Calculations on O8 Si1 Ti3 (Cmmm) ([010], [100] shear strain component = +3.6%) with RPBE yield a strain energy of 2.248 meV per atom and a τ of 1.988 GPa.
With PET-OMat-S (machine-learned potential), we obtain for Co8 Nb1 Ta3 (R3m) (+3% (0001) biaxial strain, out-of-plane dimension fixed) a strain energy of 33.22 meV per atom and an average in-plane normal stress (+ tensile, − compressive) of 13.41 GPa.